Relaxed structures from a DFT study of interstitial H near the interface of orthorhombic Hf0.5Zr0.5O2(100) on amorphous Al2O3

They can include metastable forms and reference structures, such as a clean host or a free molecule. Learned potentials proposed many of the starting structures, and made any amorphous part.

A periodic cell (Al54HHf25O181Zr25, charge +1), relaxed in r2SCAN:
286
Lattice="11.3069 0 0 0.0483 11.343 0 0 0 24.4208" pbc="T T T"
O 7.104 3.954 0.021
O 6.198 1.592 0.08
O 1.374 3.413 0.149
O 8.608 6.134 0.148
O 3.61 8.186 0.105
O 7.496 8.722 0.126
O 4.481 10.781 0.092
O 4.691 4.484 0.222
O 10.072 10.091 0.378
O 9.007 2.186 0.515
O 11.122 6.455 0.516
O 1.806 10.986 0.524
Zr 6.428 11.083 0.915
Zr 4.136 6.391 1.044
Zr 1.899 1.654 1.121
Zr 8.856 4.261 1.125
Zr 11.093 8.327 1.217
Hf 5.545 3.041 1.447
Hf 1.077 5.074 1.401
Hf 3.242 9.731 1.448
Hf 9.872 0.617 1.536
Hf 7.537 7.223 1.496
O 3.783 1.815 1.8
O 8.162 10.951 1.971
O 10.647 4.052 2.058
O 1.541 8.592 2.064
O 5.923 6.167 2.225
O 9.435 7.928 2.416
O 0.404 1.14 2.489
O 2.796 5.639 2.525
O 5.079 10.218 2.47
O 7.307 3.416 2.555
O 6.066 1.22 2.701
O 3.862 8 2.729
O 1.639 3.391 2.758
O 8.366 5.678 2.784
O 10.573 10.267 2.86
O 0.375 6.397 3.106
O 7.084 8.542 3.112
O 2.633 10.935 3.118
O 9.384 1.758 3.222
O 4.877 3.928 3.218
Zr 4.333 0.65 3.676
Zr 11.133 2.912 3.737
Zr 8.794 9.663 3.699
Zr 2.111 7.428 3.783
Zr 6.591 5.141 3.853
Hf 7.558 1.844 4.065
Hf 3.073 4.082 4.102
Hf 9.875 6.381 4.061
Hf 5.312 8.671 4.087
Hf 0.8 10.888 4.093
O 3.139 2.009 4.635
O 9.979 4.337 4.644
O 0.942 8.863 4.65
O 7.699 11.125 4.632
O 5.442 6.623 4.697
O 0.125 1.292 5.125
O 2.424 5.821 5.137
O 9.212 8.104 5.092
O 4.666 10.416 5.132
O 6.951 3.543 5.197
O 5.76 1.321 5.403
O 1.261 3.585 5.358
O 8.095 5.841 5.376
O 3.551 8.131 5.381
O 10.355 10.379 5.436
O 8.821 2.019 5.844
O 4.352 4.279 5.841
O 11.121 6.562 5.814
O 6.612 8.855 5.812
O 2.068 11.093 5.85
H 4.128 1.072 6.441
Zr 1.787 1.828 6.352
Zr 8.784 4.102 6.407
Zr 4.235 6.366 6.407
Zr 10.997 8.636 6.406
Zr 6.513 10.89 6.394
Hf 9.937 0.601 6.74
Hf 5.597 2.948 6.743
Hf 0.977 5.167 6.724
Hf 7.769 7.418 6.712
Hf 3.238 9.687 6.75
O 3.789 1.602 7.183
O 10.615 3.966 7.293
O 6.092 6.222 7.251
O 1.532 8.566 7.3
O 8.304 10.812 7.329
O 0.422 1.097 7.736
O 2.748 5.647 7.731
O 7.31 3.424 7.79
O 9.525 7.945 7.77
O 5.045 10.208 7.804
O 1.659 3.345 8.005
O 8.471 5.673 7.99
O 3.911 7.95 8.004
O 10.641 10.19 8.044
O 6.117 1.183 8.055
O 9.397 1.759 8.504
O 4.901 3.936 8.475
O 0.388 6.272 8.458
O 7.162 8.489 8.456
O 2.691 10.784 8.52
Zr 6.648 5.157 9.035
Zr 2.135 7.382 9.028
Zr 4.423 0.515 9.138
Zr 11.115 2.854 9.06
Zr 8.842 9.695 9.114
Hf 0.825 10.8 9.305
Hf 7.607 1.845 9.443
Hf 3.107 4.018 9.365
Hf 9.897 6.384 9.363
Hf 5.397 8.551 9.418
O 5.367 6.515 9.827
O 3.194 1.948 9.86
O 0.934 8.8 9.926
O 10.063 4.35 9.989
O 7.7 11.167 9.975
O 0.199 1.178 10.306
O 2.439 5.727 10.26
O 6.993 3.574 10.384
O 9.315 8.099 10.43
O 4.76 10.302 10.528
O 8.067 5.88 10.554
O 10.304 10.428 10.647
O 1.318 3.473 10.698
O 3.532 8.052 10.675
O 5.729 1.326 10.751
O 6.813 8.885 11.005
O 8.885 2.007 11.181
O 4.354 4.216 11.213
O 11.127 6.592 11.194
O 2.133 10.912 11.193
Zr 1.891 1.55 11.525
Zr 8.633 4.158 11.678
Zr 4.107 6.264 11.658
Zr 11.07 8.75 11.672
Zr 6.538 10.85 11.746
Hf 0.816 5.044 11.899
Hf 7.896 7.415 11.982
Hf 3.396 9.526 12.139
Hf 10.021 0.61 12.191
Hf 5.355 2.748 12.235
O 5.917 6.839 12.341
O 3.434 1.973 12.748
O 10.464 4.104 12.658
O 2.358 5.926 12.746
O 8.456 10.675 12.722
O 1.519 8.533 12.799
O 0.407 1.637 12.932
O 7.115 3.391 12.995
O 8.332 5.71 13.117
O 9.688 8.085 13.149
O 11.133 10.359 13.123
O 6.124 0.921 13.239
O 5.212 9.79 13.185
O 3.824 7.701 13.445
O 7.392 8.266 13.839
O 9.439 1.962 13.923
O 1.375 3.873 13.905
Al 5.636 7.798 13.903
O 2.878 10.448 13.911
Al 10.982 2.971 13.96
O 4.423 3.81 14.114
Al 2.114 7.16 14.068
Al 8.682 9.51 14.107
Al 2.901 2.902 14.177
Al 1.208 9.925 14.215
Al 7.934 2.728 14.391
O 0.323 6.369 14.475
Al 7.695 5.746 14.769
O 5.94 6.084 14.792
Al 10.199 7.363 14.764
Al 6.408 0.348 14.874
Al 4.218 9.957 15.028
Al 4.485 5.173 15.201
O 1.589 8.431 15.3
O 7.788 10.564 15.281
O 8.107 4.148 15.436
Al 0.977 4.959 15.412
O 2.768 5.816 15.358
O 10.047 9.065 15.414
O 6.991 1.835 15.525
O 2.357 2.107 15.546
O 5.274 8.531 15.496
O 10.817 3.865 15.595
O 0.777 10.991 15.645
O 8.931 6.614 15.746
O 5.064 11.334 15.818
Al 1.665 0.916 16.514
O 3.236 9.948 16.538
Al 11.02 9.98 16.605
Al 9.386 3.995 16.675
O 4.452 4.88 16.95
Al 6.12 8.154 17.007
Al 2.214 8.647 16.964
Al 8.213 10.313 16.981
Al 7.327 2.001 17.22
O 1.171 5.234 17.228
O 9.079 2.336 17.285
O 7.859 8.636 17.337
O 6.651 6.462 17.42
Al 2.93 5.663 17.478
O 9.817 10.914 17.46
Al 4.339 11.013 17.504
O 0.474 1.41 17.748
Al 8.559 6.893 17.683
O 7.298 0.304 17.767
O 3.102 7.386 17.769
O 0.724 9.184 17.823
O 2.794 0.655 17.863
Al 5.941 4.868 17.914
O 5.346 9.431 17.923
O 6.442 3.221 17.96
O 8.982 5.086 17.999
Al 10.12 1.216 18.205
O 10.335 7.161 18.258
Al 0.22 5.861 18.602
O 5.055 0.289 19.022
Al 1.642 1.103 19.177
O 3.108 5.356 19.298
Al 0.043 8.347 19.311
Al 6.892 0.107 19.481
O 1.217 7.01 19.492
Al 4.99 9.243 19.609
O 1.66 2.856 19.747
O 5.845 4.968 19.675
O 7.975 6.827 19.716
O 10.177 2.11 19.775
O 10.844 4.742 19.78
Al 3.059 7.253 19.759
O 3.211 9.219 19.833
O 4.984 7.502 19.867
Al 9.033 5.143 19.959
O 0.52 11.201 19.975
O 8.746 0.169 20.053
O 9.825 8.914 20.137
Al 3.041 3.891 20.238
O 4.435 2.842 20.302
O 8.11 3.705 20.318
Al 6.299 6.483 20.342
Al 4.434 1.092 20.448
O 6.79 1.634 20.374
Al 0.065 3.204 20.41
Al 6.258 3.387 20.427
O 6.418 10.01 20.358
O 2.752 0.562 20.521
Al 8.582 1.975 20.643
Al 2.047 10.256 20.745
Al 10.239 10.606 20.66
O 0.82 8.952 20.975
Al 8.897 7.712 21.136
O 9.308 6.007 21.565
O 3.034 7.179 21.802
O 2.506 4.3 21.933
O 5 0.31 21.969
O 0.194 2.76 22.119
O 6.411 6.274 22.08
O 7.742 8.719 22.052
Al 6.319 10.307 22.102
O 6.186 3.538 22.253
O 8.711 2.071 22.416
O 0.46 6.359 22.441
Al 0.27 8.118 22.408
O 2.775 10.108 22.419
O 10.29 10.578 22.413
Al 2.121 5.907 22.635
O 5.29 8.909 22.561
Al 3.585 8.562 22.795
Al 1.776 2.983 22.902
O 9.867 7.997 22.911
Al 3.637 0.148 23.104
Al 6.581 7.794 23.115
Al 7.227 2.501 23.337
Al 10.05 6.012 23.283
O 2.723 1.609 23.391
Al 10.169 2.473 23.423
Al 6.038 4.991 23.388
Al 8.848 9.595 23.4
O 7.434 10.889 23.378
O 10.023 4.235 23.766
O 0.814 8.943 23.832
Al 0.248 10.685 23.812
O 11.149 1.101 24.226
O 5.914 6.693 24.336
O 2.413 5.842 24.368

A periodic cell (Al54HHf25O181Zr25, charge +1), relaxed in r2SCAN:
286
Lattice="11.3069 0 0 0.0483 11.343 0 0 0 24.4208" pbc="T T T"
O 7.104 3.942 0.028
O 6.211 1.569 0.095
O 1.365 3.402 0.143
O 3.607 8.162 0.089
O 7.474 8.732 0.142
O 4.472 10.77 0.073
O 4.691 4.47 0.227
O 8.602 6.134 0.153
O 10.06 10.087 0.376
O 9.009 2.182 0.514
O 11.113 6.44 0.515
O 1.794 10.977 0.506
Zr 6.429 11.043 0.896
Zr 4.131 6.37 1.046
Zr 1.888 1.641 1.103
Zr 8.862 4.258 1.13
Zr 11.079 8.311 1.211
Hf 1.069 5.061 1.404
Hf 3.226 9.705 1.416
Hf 9.875 0.609 1.526
Hf 5.543 3.021 1.452
Hf 7.531 7.214 1.508
O 3.775 1.792 1.774
O 1.528 8.568 2.047
O 8.151 10.976 1.988
O 10.646 4.035 2.066
O 5.922 6.161 2.24
O 9.427 7.931 2.427
O 5.066 10.193 2.43
O 0.403 1.134 2.485
O 2.788 5.63 2.525
O 7.313 3.402 2.552
O 6.042 1.223 2.747
O 3.848 7.986 2.719
O 1.639 3.389 2.76
O 8.358 5.669 2.795
O 10.552 10.272 2.86
O 0.363 6.383 3.104
O 7.082 8.555 3.107
O 2.607 10.903 3.083
O 9.4 1.765 3.215
O 4.869 3.925 3.207
Zr 4.285 0.604 3.624
Zr 8.784 9.662 3.71
Zr 11.166 2.9 3.766
Zr 2.098 7.419 3.782
Zr 6.577 5.109 3.866
Hf 7.608 1.834 4.029
Hf 3.071 4.077 4.105
Hf 9.873 6.364 4.07
Hf 5.3 8.644 4.068
Hf 0.782 10.892 4.093
O 3.133 1.991 4.588
O 0.926 8.857 4.636
O 7.643 11.148 4.643
O 9.995 4.323 4.652
O 5.44 6.607 4.698
O 0.135 1.28 5.132
O 2.412 5.816 5.134
O 9.197 8.087 5.097
O 4.667 10.365 5.092
O 6.91 3.462 5.197
O 1.304 3.554 5.394
O 8.083 5.799 5.386
O 3.541 8.116 5.374
O 10.336 10.372 5.426
O 5.558 1.258 5.486
O 8.828 2.004 5.832
O 4.35 4.289 5.84
O 11.118 6.558 5.816
O 6.62 8.823 5.806
O 2.072 11.075 5.826
H 4.69 1.163 6.016
Zr 1.926 1.791 6.394
Zr 8.779 4.07 6.415
Zr 4.232 6.374 6.412
Zr 11.004 8.63 6.404
Zr 6.553 10.796 6.434
Hf 9.991 0.615 6.735
Hf 0.98 5.151 6.727
Hf 7.787 7.392 6.725
Hf 3.252 9.694 6.731
Hf 5.549 2.993 6.831
O 3.823 1.677 7.221
O 10.602 3.975 7.295
O 6.093 6.224 7.257
O 1.541 8.571 7.287
O 8.338 10.804 7.316
O 0.462 1.11 7.739
O 2.751 5.653 7.728
O 7.308 3.445 7.811
O 9.536 7.953 7.777
O 5.047 10.208 7.795
O 6.163 1.182 8.049
O 1.634 3.38 8.045
O 8.477 5.688 7.998
O 3.917 7.959 7.998
O 10.663 10.204 8.035
O 7.164 8.523 8.436
O 9.408 1.763 8.487
O 4.907 3.989 8.515
O 0.394 6.281 8.455
O 2.695 10.809 8.492
Zr 2.139 7.392 9.019
Zr 4.412 0.578 9.067
Zr 11.12 2.862 9.065
Zr 6.663 5.188 9.059
Zr 8.865 9.707 9.112
Hf 0.841 10.819 9.304
Hf 7.621 1.859 9.447
Hf 3.09 4.025 9.386
Hf 9.913 6.393 9.369
Hf 5.396 8.582 9.418
O 5.381 6.548 9.834
O 3.196 1.968 9.904
O 0.939 8.809 9.915
O 10.068 4.362 9.994
O 7.723 11.178 9.971
O 0.204 1.192 10.311
O 2.44 5.744 10.262
O 7.003 3.594 10.391
O 9.32 8.113 10.429
O 4.756 10.335 10.509
O 8.079 5.897 10.562
O 10.316 10.44 10.642
O 5.744 1.351 10.729
O 1.322 3.486 10.727
O 3.536 8.07 10.669
O 6.811 8.9 10.999
O 8.898 2.023 11.178
O 4.358 4.238 11.225
O 11.132 6.605 11.197
O 2.123 10.916 11.189
Zr 1.893 1.555 11.541
Zr 8.638 4.173 11.684
Zr 4.113 6.283 11.657
Zr 11.079 8.762 11.668
Zr 6.53 10.87 11.723
Hf 0.817 5.057 11.916
Hf 7.9 7.434 11.983
Hf 3.403 9.546 12.126
Hf 10.02 0.618 12.191
Hf 5.358 2.758 12.224
O 5.924 6.852 12.343
O 10.465 4.117 12.669
O 8.457 10.686 12.715
O 3.442 1.981 12.756
O 2.368 5.934 12.752
O 1.524 8.543 12.796
O 0.404 1.641 12.944
O 7.115 3.405 12.993
O 8.337 5.726 13.119
O 9.692 8.098 13.145
O 11.132 10.367 13.124
O 6.13 0.934 13.227
O 5.216 9.808 13.179
O 3.829 7.718 13.443
O 7.397 8.279 13.84
O 9.434 1.971 13.924
O 1.379 3.878 13.914
Al 5.64 7.809 13.901
O 2.879 10.46 13.904
Al 10.979 2.977 13.965
O 4.428 3.821 14.12
Al 2.12 7.172 14.065
Al 8.687 9.524 14.1
Al 2.91 2.912 14.184
Al 1.211 9.933 14.211
Al 7.927 2.734 14.389
O 0.323 6.376 14.468
Al 7.694 5.755 14.767
O 5.941 6.098 14.793
Al 10.197 7.369 14.758
Al 6.407 0.351 14.861
Al 4.219 9.964 15.019
Al 4.488 5.184 15.201
O 1.587 8.438 15.297
O 7.792 10.575 15.276
O 8.1 4.155 15.433
Al 0.975 4.968 15.411
O 2.77 5.828 15.362
O 10.045 9.07 15.414
O 6.985 1.838 15.521
O 2.368 2.11 15.55
O 5.278 8.541 15.491
O 10.814 3.875 15.596
O 0.779 10.995 15.645
O 8.934 6.617 15.746
O 5.067 11.337 15.813
Al 1.672 0.917 16.511
O 3.237 9.951 16.531
Al 11.023 9.983 16.602
Al 9.379 4.004 16.669
O 4.455 4.887 16.95
Al 6.122 8.156 17
Al 2.215 8.65 16.961
Al 8.216 10.317 16.975
Al 7.324 2.001 17.216
O 1.17 5.236 17.226
O 9.077 2.341 17.272
O 7.86 8.641 17.334
O 6.651 6.465 17.419
Al 2.93 5.666 17.471
O 9.82 10.919 17.459
Al 4.342 11.012 17.498
O 0.48 1.415 17.743
Al 8.557 6.895 17.68
O 7.304 0.306 17.768
O 3.097 7.388 17.77
O 0.722 9.182 17.822
O 2.795 0.65 17.863
Al 5.943 4.869 17.914
O 5.343 9.427 17.919
O 6.442 3.222 17.958
O 8.973 5.087 17.999
Al 10.124 1.226 18.184
O 10.331 7.157 18.258
Al 0.218 5.856 18.6
O 5.057 0.284 19.017
Al 1.642 1.098 19.176
O 3.104 5.351 19.293
Al 0.039 8.342 19.308
Al 6.892 0.1 19.48
O 1.212 7.005 19.493
Al 4.986 9.235 19.602
O 1.655 2.85 19.748
O 5.845 4.963 19.676
O 7.967 6.825 19.719
O 10.168 2.097 19.765
O 10.838 4.734 19.773
Al 3.053 7.246 19.756
O 3.207 9.213 19.83
O 4.979 7.496 19.868
Al 9.027 5.138 19.956
O 0.519 11.197 19.975
O 8.731 0.156 20.074
O 9.821 8.908 20.138
Al 3.037 3.887 20.233
O 4.431 2.84 20.302
O 8.109 3.698 20.322
Al 6.293 6.478 20.347
Al 4.436 1.089 20.441
O 6.782 1.63 20.371
Al 0.055 3.194 20.402
Al 6.256 3.383 20.43
O 6.415 9.998 20.352
O 2.753 0.556 20.52
Al 8.575 1.964 20.644
Al 2.042 10.25 20.74
Al 10.234 10.602 20.657
O 0.815 8.947 20.972
Al 8.89 7.705 21.132
O 9.305 6.002 21.563
O 3.028 7.168 21.794
O 2.501 4.295 21.929
O 5 0.302 21.961
O 0.185 2.755 22.113
O 6.402 6.265 22.085
O 7.738 8.707 22.059
Al 6.315 10.296 22.093
O 6.186 3.526 22.26
O 8.708 2.061 22.417
O 0.454 6.353 22.441
Al 0.264 8.112 22.404
O 2.77 10.096 22.412
O 10.287 10.567 22.41
Al 2.116 5.9 22.634
O 5.287 8.898 22.557
Al 3.583 8.551 22.781
Al 1.769 2.977 22.892
O 9.862 7.99 22.918
Al 3.631 0.141 23.088
Al 6.574 7.785 23.122
Al 7.229 2.489 23.345
Al 10.044 6.007 23.281
O 2.714 1.6 23.377
Al 10.165 2.47 23.42
Al 6.039 4.978 23.394
Al 8.845 9.588 23.394
O 7.431 10.88 23.367
O 10.016 4.231 23.764
O 0.807 8.933 23.83
Al 0.242 10.675 23.804
O 11.144 1.093 24.219
O 5.916 6.682 24.346
O 2.409 5.826 24.368

A periodic cell (Al54HHf25O181Zr25, net moment 1 μB), relaxed in r2SCAN:
286
Lattice="11.3069 0 0 0.0483 11.343 0 0 0 24.4208" pbc="T T T"
O 7.106 3.959 0.021
O 6.193 1.598 0.075
O 1.374 3.413 0.147
O 3.611 8.186 0.107
O 7.507 8.711 0.119
O 4.481 10.781 0.092
O 4.69 4.486 0.219
O 8.611 6.13 0.15
O 10.075 10.085 0.378
O 9.001 2.183 0.51
O 11.123 6.454 0.513
O 1.808 10.987 0.52
Zr 6.426 11.096 0.925
Zr 4.138 6.394 1.05
Zr 1.903 1.656 1.123
Zr 8.858 4.26 1.133
Zr 11.098 8.324 1.226
Hf 5.546 3.048 1.449
Hf 1.08 5.075 1.406
Hf 9.874 0.616 1.539
Hf 7.542 7.223 1.501
Hf 3.247 9.734 1.454
O 3.786 1.82 1.793
O 8.165 10.951 1.963
O 10.651 4.049 2.052
O 1.548 8.594 2.061
O 5.929 6.16 2.219
O 9.438 7.928 2.416
O 0.409 1.141 2.486
O 2.8 5.641 2.525
O 5.085 10.222 2.47
O 7.311 3.418 2.552
O 6.071 1.223 2.69
O 3.869 8.004 2.728
O 1.641 3.395 2.757
O 8.37 5.68 2.786
O 10.575 10.271 2.857
O 0.378 6.404 3.097
O 7.087 8.544 3.107
O 2.639 10.939 3.114
O 9.389 1.761 3.215
O 4.88 3.929 3.216
Zr 4.342 0.653 3.683
Zr 11.139 2.913 3.744
Zr 8.798 9.666 3.707
Zr 2.119 7.431 3.789
Zr 6.594 5.146 3.862
Hf 7.563 1.848 4.068
Hf 3.079 4.082 4.109
Hf 9.88 6.385 4.068
Hf 5.32 8.676 4.098
Hf 0.805 10.891 4.097
O 3.142 2.01 4.628
O 9.985 4.341 4.636
O 0.947 8.865 4.643
O 7.701 11.13 4.621
O 5.444 6.626 4.691
O 0.134 1.296 5.122
O 2.428 5.824 5.132
O 9.218 8.109 5.092
O 4.671 10.422 5.134
O 6.957 3.546 5.191
O 5.764 1.328 5.382
O 1.27 3.586 5.359
O 8.102 5.846 5.377
O 3.559 8.133 5.38
O 10.366 10.383 5.427
O 8.83 2.023 5.831
O 4.357 4.28 5.836
O 11.128 6.564 5.808
O 6.622 8.857 5.803
O 2.072 11.092 5.846
H 4.135 1.063 6.441
Zr 1.799 1.829 6.364
Zr 8.791 4.106 6.413
Zr 4.235 6.369 6.415
Zr 11.002 8.642 6.412
Zr 6.521 10.903 6.406
Hf 9.947 0.605 6.741
Hf 5.604 2.944 6.747
Hf 0.982 5.168 6.731
Hf 7.77 7.427 6.723
Hf 3.238 9.688 6.763
O 3.803 1.599 7.182
O 6.094 6.227 7.243
O 10.623 3.971 7.285
O 1.538 8.55 7.288
O 8.325 10.8 7.303
O 0.43 1.102 7.731
O 2.751 5.652 7.725
O 7.314 3.438 7.776
O 9.533 7.947 7.769
O 5.057 10.197 7.802
O 6.16 1.181 8.015
O 1.668 3.345 8.007
O 8.476 5.68 7.991
O 3.913 7.949 8.005
O 10.657 10.194 8.035
O 9.404 1.781 8.481
O 4.904 3.933 8.473
O 0.387 6.267 8.456
O 7.158 8.496 8.452
O 2.685 10.761 8.517
Zr 6.651 5.166 9.036
Zr 2.138 7.371 9.033
Zr 11.122 2.855 9.064
Zr 8.854 9.704 9.114
Zr 4.458 0.489 9.151
Hf 0.837 10.792 9.316
Hf 7.619 1.851 9.434
Hf 3.12 3.985 9.391
Hf 9.9 6.395 9.37
Hf 5.391 8.557 9.433
O 5.366 6.518 9.827
O 3.189 1.935 9.885
O 0.919 8.779 9.915
O 7.757 11.191 9.949
O 10.072 4.364 9.987
O 0.191 1.18 10.296
O 2.435 5.708 10.258
O 7.024 3.593 10.359
O 9.307 8.108 10.438
O 8.068 5.895 10.554
O 4.657 10.276 10.588
O 5.728 1.379 10.729
O 1.307 3.466 10.7
O 3.509 8.026 10.681
O 10.319 10.427 10.651
O 6.802 8.896 10.993
O 8.904 2.031 11.172
O 4.356 4.216 11.219
O 11.124 6.595 11.194
O 2.071 10.882 11.217
Zr 1.887 1.532 11.521
Zr 8.63 4.163 11.669
Zr 4.098 6.256 11.665
Zr 11.07 8.754 11.674
Zr 6.499 10.861 11.688
Hf 0.806 5.038 11.889
Hf 7.886 7.425 11.983
Hf 10.007 0.604 12.183
Hf 3.391 9.514 12.153
Hf 5.34 2.722 12.25
O 5.906 6.864 12.34
O 10.457 4.117 12.662
O 8.457 10.685 12.719
O 3.415 1.972 12.764
O 2.341 5.918 12.752
O 1.504 8.523 12.815
O 0.388 1.638 12.932
O 7.107 3.394 12.982
O 8.323 5.717 13.114
O 11.117 10.356 13.139
O 6.071 0.931 13.229
O 9.684 8.086 13.15
O 5.197 9.762 13.258
O 3.808 7.68 13.457
O 9.424 1.972 13.927
O 1.36 3.871 13.921
Al 5.625 7.827 13.903
O 7.395 8.259 13.854
O 2.863 10.457 13.92
Al 10.967 2.97 13.953
O 4.4 3.822 14.124
Al 2.096 7.158 14.071
Al 8.675 9.522 14.092
Al 2.886 2.904 14.184
Al 1.198 9.927 14.215
Al 7.917 2.732 14.382
O 0.308 6.373 14.491
Al 6.392 0.333 14.843
Al 7.679 5.755 14.759
O 5.93 6.089 14.79
Al 10.182 7.366 14.763
Al 4.22 9.953 15.019
Al 4.473 5.187 15.199
O 1.574 8.432 15.308
O 7.778 10.563 15.277
O 8.079 4.151 15.434
Al 0.958 4.957 15.415
O 2.751 5.82 15.375
O 10.03 9.063 15.426
O 6.981 1.821 15.508
O 5.256 8.511 15.519
O 2.361 2.11 15.563
O 10.798 3.868 15.597
O 0.769 10.989 15.653
O 8.922 6.607 15.752
O 5.067 11.327 15.825
Al 1.665 0.91 16.513
O 3.233 9.947 16.538
Al 11.014 9.974 16.606
Al 9.364 4.002 16.665
O 4.447 4.888 16.951
Al 6.114 8.15 17.014
Al 2.209 8.649 16.963
Al 8.209 10.31 16.971
Al 7.314 1.992 17.202
O 1.159 5.225 17.235
O 9.066 2.338 17.273
O 7.854 8.636 17.345
O 6.647 6.46 17.429
Al 2.919 5.664 17.468
O 9.813 10.916 17.462
Al 4.339 11.008 17.501
O 0.474 1.412 17.748
Al 8.553 6.89 17.679
O 7.301 0.302 17.77
O 3.085 7.385 17.778
O 0.718 9.182 17.83
O 2.788 0.644 17.868
O 6.435 3.215 17.948
Al 5.936 4.862 17.909
O 5.342 9.428 17.934
O 8.972 5.083 18.002
Al 10.116 1.225 18.181
O 10.328 7.155 18.263
Al 0.211 5.854 18.605
O 5.053 0.295 19.017
Al 1.638 1.096 19.178
O 3.1 5.351 19.296
Al 0.038 8.342 19.313
Al 6.885 0.103 19.48
O 1.206 7.001 19.501
Al 4.983 9.234 19.615
O 1.653 2.849 19.749
O 5.843 4.961 19.672
O 7.97 6.824 19.721
O 10.164 2.097 19.764
O 10.835 4.732 19.78
Al 3.049 7.246 19.757
O 3.205 9.213 19.839
O 4.977 7.494 19.87
Al 9.025 5.139 19.959
O 0.517 11.199 19.982
O 8.727 0.157 20.078
O 9.822 8.912 20.139
Al 3.032 3.888 20.236
O 4.428 2.841 20.306
O 8.105 3.699 20.318
Al 6.295 6.477 20.34
Al 4.432 1.09 20.448
O 6.779 1.633 20.374
Al 0.053 3.191 20.405
Al 6.253 3.385 20.432
O 6.404 10.01 20.362
O 2.75 0.558 20.522
Al 8.572 1.966 20.643
Al 2.042 10.252 20.748
Al 10.231 10.605 20.662
O 0.818 8.947 20.977
Al 8.895 7.708 21.139
O 9.306 6.001 21.565
O 3.032 7.176 21.805
O 2.499 4.298 21.932
O 4.996 0.309 21.971
O 7.739 8.72 22.048
O 0.187 2.752 22.115
O 6.41 6.273 22.078
Al 6.316 10.307 22.106
O 6.185 3.539 22.256
O 8.708 2.07 22.414
O 0.458 6.354 22.441
Al 0.268 8.114 22.41
O 2.773 10.105 22.42
O 10.291 10.575 22.415
Al 2.119 5.904 22.639
O 5.288 8.906 22.562
Al 3.584 8.559 22.798
Al 1.769 2.979 22.9
O 9.864 7.994 22.905
Al 3.633 0.147 23.107
Al 6.582 7.793 23.115
Al 7.23 2.505 23.342
Al 10.049 6.007 23.285
O 2.719 1.607 23.385
Al 10.164 2.469 23.424
Al 6.036 4.993 23.391
Al 8.847 9.593 23.404
O 7.431 10.886 23.382
O 10.022 4.231 23.764
O 0.814 8.938 23.832
Al 0.249 10.682 23.815
O 11.146 1.099 24.225
O 5.913 6.694 24.334
O 2.415 5.842 24.37
